Calculated properties

GeSi<sub>2</sub> (I-4m2, #119), -3% biaxial (001) strain at constant perpendicular cell length / SCAN / energy difference ΔE with respect to the unstrained lattice: 27.35 meV atom⁻¹ / mean in-plane stress σ<sub>∥</sub> (positive = tensile): -7.407 GPa
zinc-blende CdSe (F-43m, #216), +1% (110) biaxial strain / r2SCAN / energy difference ΔE with respect to the unstrained lattice: 1.160 meV atom⁻¹ / mean in-plane stress σ<sub>∥</sub> (positive = tensile): 0.779 GPa
Ag<sub>3</sub>NbS<sub>2</sub>SeTe (Cm, #8), +1% (001) biaxial strain / SevenNet-0 (machine-learned potential) / energy difference ΔE with respect to the unstrained lattice: 0.667 meV atom⁻¹ / mean in-plane stress σ<sub>∥</sub> (positive = tensile): 0.346 GPa
Li2O (Pnma), +0.8% uniaxial strain along [100] / LDA / energy difference ΔE with respect to the unstrained lattice: 0.252 meV atom⁻¹ / uniaxial stress (tension positive): 1.530 GPa
CdMgO<sub>3</sub>Zn (P3m1, #156), +1.5% [1-100] uniaxial strain, lateral dimensions fixed / r2SCAN / energy difference ΔE with respect to the unstrained lattice: 1.488 meV atom⁻¹ / uniaxial stress (tension positive): 2.558 GPa
AlAsCdSe (R3m, #160), -1% (0001) biaxial strain / SCAN / energy difference ΔE with respect to the unstrained lattice: 2.003 meV atom⁻¹ / mean in-plane stress σ<sub>∥</sub> (positive = tensile): -1.182 GPa
layered hexagonal MgMoN<sub>2</sub>, -1.5% (10-10) biaxial strain / SevenNet-0 (machine-learned potential) / energy difference ΔE with respect to the unstrained lattice: 6.593 meV atom⁻¹ / mean in-plane stress σ<sub>∥</sub> (positive = tensile): -7.243 GPa
CdP<sub>2</sub>Si (I-42d, #122), +2% biaxial (100) strain at constant perpendicular cell length / r2SCAN / energy difference ΔE with respect to the unstrained lattice: 9.372 meV atom⁻¹ / mean in-plane stress σ<sub>∥</sub> (positive = tensile): 3.389 GPa
ordered Cd<sub>0.5</sub>Zn<sub>0.5</sub>Se<sub>0.75</sub>Te<sub>0.25</sub> (Pm, #6), shear strain of +2.25% between the [001] and [010] directions / r2SCAN / energy difference ΔE with respect to the unstrained lattice: 0.812 meV atom⁻¹ / τ<sub>shear</sub>: 0.426 GPa
Ga2Al2As3Sb (Cmm2), +1% uniaxial strain along [010] / MACE-MPA-0 (machine-learned potential) / energy difference ΔE with respect to the unstrained lattice: 0.590 meV atom⁻¹ / uniaxial stress (tension positive): 0.759 GPa
I<sub>3</sub>Sc (R-3, #148), +1.5% (0001) biaxial strain / LDA / energy difference ΔE with respect to the unstrained lattice: 1.932 meV atom⁻¹ / mean in-plane stress σ<sub>∥</sub> (positive = tensile): 0.602 GPa
InGa2P2Sb (Imm2), -2.25% uniaxial strain along [010] / LDA / energy difference ΔE with respect to the unstrained lattice: 4.149 meV atom⁻¹ / uniaxial stress (tension positive): -2.457 GPa
InN<sub>3</sub>Sc<sub>2</sub> (P-3m1, #164), -0.5% strain applied along the [0001] axis / r2SCAN / energy difference ΔE with respect to the unstrained lattice: 0.387 meV atom⁻¹ / uniaxial stress (tension positive): -1.808 GPa
γ-InSe (R3m, #160), shear strain of +4.5% between the [1-100] and [0001] directions / PET-OMAD-S+D3(BJ) (machine-learned potential) / energy difference ΔE with respect to the unstrained lattice: 2.849 meV atom⁻¹ / τ<sub>shear</sub>: 0.777 GPa
I4KRb2Tl (P2/m, monoclinic), +1.2% uniaxial deformation along [100] / PBEsol / energy difference ΔE with respect to the unstrained lattice: 0.202 meV atom⁻¹ / uniaxial stress (tension positive): 0.121 GPa
wurtzite MgTe (P6<sub>3</sub>mc, #186), shear strain of +1.5% between the [11-20] and [1-100] directions / PBEsol / energy difference ΔE with respect to the unstrained lattice: 0.254 meV atom⁻¹ / τ<sub>shear</sub>: 0.163 GPa